Computed values

Q: What does HSE give for Rh5Y4Sr [P4/mmm] (remark: doubtful: it includes the strain energy of another functional's geometry)?
A: The formation energy is -0.88 eV atom⁻¹.

Task: estimate the GGA-PBEsol result for Hg2Cd3S2Se3 [R3m].
Answer: formation energy -0.44 eV atom⁻¹

Task: estimate the r²SCAN result for LaYLu4N6 [C2].
Answer: formation energy -1.90 eV atom⁻¹

Task: estimate the GGA-PBEsol result for Nb2CuLiSe6 [R3].
Answer: formation energy -0.64 eV atom⁻¹